Computed values

- ZnMgSe2 (Cm), ordered, space group Cm: HSE06 E_f -1.13 eV/atom
- CeNiHg (P-62m): SevenNet-l3i5 (machine-learned potential) E_f -0.34 eV/atom